When herbertsmithite (Cu₃Zn(OH)₆Cl₂) (T = 300 K) is calculated with r2SCAN meta-GGA, the percentage of κ_lat carried by phonon coherences is 7.